DFT results

Compound & Space group & System & Functional & Remark & Result \\
\hline
InGaZnO$_4$ (amorphous) & - & O atom (neighbours Zn at 1.95 Å (which has 5 O), In at 2.10 Å (6 O), In at 2.10 Å (5 O); H at 2.25 Å; 2.25 Å from the defect) at an O vacancy holding one H (charge -1; as H on metal; the missing O was bonded to 3 In and 1 Zn; nearest metals Zn at 1.6 Å, In at 1.9 Å, In at 2.4 Å, In at 2.4 Å and Ga at 3.5 Å) & DFT (r2SCAN) & such values missed their lab check; a learned potential made the glass; metals trap two of the electrons, and in HSE06 such forms are almost never as stable as charge +1 & ¹⁷O quadrupole coupling C_Q (eQV_zz/h) 4.10 MHz; electric-field-gradient (EFG) asymmetry η 0.41 \\
reaction MoF$_4$(OH)(g) + e⁻ → MoF$_4$⁺(g) + OH(g) + 2e⁻ & - & - & r2SCAN-D4//ωB97X-D3(BJ) & not checked against measurements & thermodynamic threshold energy at 0 K 12.79 eV \\
gaseous Ru(NH2)3⁺ & - & singlet, cation of: triamidoruthenium & PBE0-D3(BJ)//ωB97X-D3(BJ) & a ground state's spin is unsure & electronic energy difference (triplet minus singlet) -0.06 eV \\
GaAs (gallium arsenide) & F-43m, no. 216 & Y on Ga's site at the antiphase boundary on (110), after in-plane sliding from the ideal configuration, defect charge 0, with respect to the same defect in the bulk & PBEsol on rescaled r2SCAN geometries (VASP) & not checked against measurements; the reference site may not be converged & E$_{seg}$ (0.9 Å from the fault midplane, coordinated by 1 Ga + 3 As) 0.407 eV; relative energy of the site adjacent to 4 arsenic atoms at a distance of 3.0 Å from the middle of the fault -0.174 eV \\
Os & P63/mmc & free-standing 0.63 nm diameter [2-1-10] nanowire, 6 atoms per repeat, 300 K, current along the wire & PBEsol on rescaled r2SCAN geometries & not checked against measurements & ballistic electrical conductance for a chemical potential shift of -0.2 eV 6.66 G₀; ballistic electrical conductance for a chemical potential shift of -0.1 eV 6.01 G₀; ballistic electrical conductance for a chemical potential shift of +0.1 eV 5.81 G₀; ballistic electrical conductance for a chemical potential shift of +0.2 eV 5.26 G₀ \\
antipolar orthorhombic Pbca Hf$_{0.5}$Zr$_{0.5}$O$_2$ & - & film constrained in plane to the (111) net of the polar phase, biaxially strained by -3%, own lowest-energy orientation, alloy modeled by one Hf$_{16}$Zr$_{16}$O$_{64}$ SQS & DFT (r2SCAN) & not checked against measurements & ΔE relative to the polar Pca2_1 film -22.8 meV per formula unit \\
Ge-Ge bond cleavage by F⁻ in the germanium cluster model GeH(OH)$_2$-GeH$_3$ in water & - & extra explicit waters: 3, etchant: 1 M, mechanism: associative & r2SCAN-D4/SMD//B3LYP-D4 & this method missed its lab check; the change with temperature is unreliable; ωB97M-V's barriers for Ge and SiGe are far above those from measured etch rates & lg(k/s⁻¹) per bond from Eyring theory at 80 °C and c(etchant) = 1 mol/L -4.6 \\
Cu on Mo's site in free-standing monolayer 2H-MoTe2 & - & - & hybrid DFT (HSE06) & - & upper end of the range of stable charges 1 e; smallest stable q (signed) -1 e \\
gas-phase reaction SnH2F2 → SnHF2 + H & - & - & a collision-limit estimate on CCSD(T)//PBE0-D3(BJ) & not checked against measurements & upper bound on log10(k∞/s⁻¹) at 200 °C -17.3; upper bound on log10(k∞/s⁻¹) at 300 °C -11.3; upper bound on log10(k∞/s⁻¹) at 400 °C -7.1 \\
hydroxylated monoclinic HfO$_2$(-111) with 2.3 terminal and 2.3 bridging OH/nm² & - & reaction O-H* + Hf(NEt2)4 → O-Hf(NEt2)3* + HNEt2 (first ligand exchange), 1.31 nm² simulation cell & HSE06-D3(BJ)//r2SCAN+rVV10 & r2SCAN+rVV10 missed its lab check on barriers; crowded by its periodic images & activation energy from the adsorbed state 0.04 eV; transition state energy with respect to the isolated reactants -2.27 eV; reverse barrier from the adsorbed products 0.23 eV \\
surface step CH$_2$CHCH$_2$O* + O* → CHCHCH$_2$O* + OH* on the (0001) face of cobalt & - & - & rev-vdW-DF2 & this method missed its lab check & reaction barrier referenced to the separately adsorbed reactants 1.22 eV \\
the gas-phase ion-pair formation e⁻ + GaMe(NH2)2 → Ga(NH2)2⁺ + CH3⁻ + e⁻ & - & - & PBE0-D3(BJ)//ωB97X-D3(BJ) & not checked against measurements & thermodynamic threshold energy at 0 K 9.95 eV \\
vacant O site near the boundary between non-crystalline HfO$_2$ and non-crystalline Al$_2$O$_3$ & - & 1.9 Å into the amorphous Al2O3 from interface 1, total charge +1, reaction: H in the O vacancy → the vacancy + H on a nearby anion & hybrid DFT (HSE06) & one path at one site in one model; not checked against measurements & E$_a$,fwd 3.33 eV; barrier height for the reverse reaction 1.11 eV; reaction energy 2.23 eV \\
gaseous GaMe2(iPr) & - & - & PBE0-D3(BJ) & - & dipole moment of the molecule, μ 0.16 D; HOMO level -6.71 eV; computed E$_{LUMO}$ − E$_{HOMO}$ 6.07 eV; E$_{ZPVE}$ 429.5 kJ mol⁻¹; S° at T = 298 K 434 J/(mol K); strongest infrared absorption peak, harmonic wavenumber 3015 1/cm \\
polar orthorhombic (Pca21) Hf0.5Zr0.5O2 with La on 3.12% of the cation sites, Ga on 3.12% of the cation sites and compensating vacancies on 1.56% of the O sites & - & stress-free, one quasi-random Hf15Zr15LaGaO63 cell, uniform polarization reversal with oxygen crossing the cation planes, through Pbcm & r2SCAN+rVV10 & - & volume per cation at the transition state 32.91 Å³; computed bandgap (at the transition state) 4.08 eV \\
initially bare bixbyite Y2O3(111), after adsorbing 9.3 HCl per nm² & - & removal of one surface atom as H2O(g), 1.94 nm² cell & HSE06//r2SCAN+rVV10 & not checked against measurements; a rebuilt layer, which a real surface needn't reach; an upper bound & E$_{removal}$ (easiest site found, any ligands from the surface) 0.61 eV \\